an isolated pair of neutral Si and Fe atoms, lowest electronic state found | scalar-relativistic r2SCAN | E_HOMO at R = 0.2 Å -4.71 eV | E_HOMO at R = 0.25 Å -3.17 eV | E_HOMO at R = 0.3 Å -5.55 eV | E_HOMO at R = 0.35 Å -5.47 eV | E_HOMO at R = 0.4 Å -5.23 eV | E_HOMO at R = 0.45 Å -4.69 eV
an isolated pair of neutral Ti and Mo atoms, lowest electronic state found | scalar-relativistic r2SCAN | E_HOMO at R = 1.2 Å -3.64 eV | E_HOMO at R = 1.3 Å -3.01 eV | E_HOMO at R = 1.4 Å -2.62 eV | E_HOMO at R = 1.5 Å -2.39 eV | E_HOMO at R = 1.6 Å -3.52 eV | E_HOMO at R = 1.8 Å -3.91 eV